Simulation summary

cubic perovskite CsSnBr3, -1% [110] uniaxial strain
functional: PBE+D3(BJ)
average electron effective mass: 0.11 m_0

ordered PbS0.25Se0.75 in R-3m, -1% [11-20] uniaxial strain
functional: PBEsol
remark: doubtful: the gap is so narrow that the bands may be crossed or inverted
calculated VBM–CBM gap: 0.08 eV